Computed values

| Compound | Space group | Theory | D(E) averaged from about 0.2 eV below to about 0.2 eV above E$_F$ [states/eV per atom] |
|---|---|---|---|
| hexagonal TaCu$_3$ | P6$_3$/mmc, hexagonal | DFT (PBEsol) | 0.801 |